crystal & symmetry & functional & remark & energy of formation [eV per atom] \\
\hline
Sr$_2$ZnBN$_3$ & P4/mmm, #123 & PBEsol & - & -0.61 \\
MgZr$_3$C & Pm-3m, #221 & SCAN & - & -0.43 \\
Ti$_4$N$_5$ & C2/m, #12 & MACE-MPA-0 (machine-learned potential) & - & -1.56 \\
Sc2Ta2BC2 & P1 & r2SCAN+SOC & doubtful: it includes the strain energy of another functional's geometry & -0.61 \\